DFT results

compound & system & functional & remark & ΔE‡ relative to the separated reactants [eV] \\
\hline
a-SiO$_2$ with a surface OH coverage of 4.1 per nm² & reaction [C2H3O2]* + Mo(C6H6)2 → [C2H3O2]Mo(C6H6)* + C6H6 at a full inhibitor layer of acetic acid (bound by AcOH + OH* → C2H3O2* + H2O; 3.4 per nm²), in-plane cell area 1.45 nm² & rev-vdW-DF2//r²SCAN+rVV10 & not checked against measurements; a structure isn't fully relaxed; from a constrained structure, not a true saddle; one patch of a glass that a learned potential made; the slab has a lower form & 1.34 \\